compound  symmetry  case  theory  remark  result
MoRuRhCo  Pm  neutral Mo vacancy (site 2 of 2), 32-atom cell  HSE06 hybrid DFT  -  density of states within about 0.4 eV of the Fermi energy 0.511 states/eV per atom; spin polarization ratio near the Fermi energy -2.06 %; total magnetic moment per cell 12.86 μB; maximum site-projected spin moment 2.234 μB
hexagonal cobalt nickel arsenide CoNiAs  P-62m, no. 189  (10-10)-oriented surface, film thickness 20.8 Å  MACE-MPA-0 (machine-learned potential)  -  surface energy per unit area 1.3 J/m²
AuAsO3  C2/m  neutral O vacancy (2-fold site), 30-atom cell, from the pure elements  SevenNet-l3i5 (machine-learned potential)  -  formation enthalpy 2.1 eV
rhombohedral silicon phosphide  R3m, no. 160  -  DFT-LDA  -  direction-averaged hole mass mh (harmonic mean) 0.479 m0
B8 aluminum arsenide  -  Sn_Al defect, on 1 of 18 sublattice sites  DFT (PBEsol)  -  ΔE_sub 1.0 eV
D022 vanadium trialuminide  -  Co_Al defect (site 2 of 2), on 1 of 27 sublattice sites  DFT (PBEsol)  doubtful: the average over energy may be far from the value at the Fermi level itself, and can even change the other way  density of states within about 0.4 eV of the Fermi energy 0.481 states/eV per atom
tetragonal HfZr₃Au₂ intermetallic  P4mm, no. 99  -  MGGAC  -  density of states within about 0.2 eV of the Fermi energy 0.389 states/eV per atom
InAl4As3Sb2  Cm  (010) surface, 8.4 Å film  DFT (PBEsol)  -  surface energy per unit area 0.6 J/m²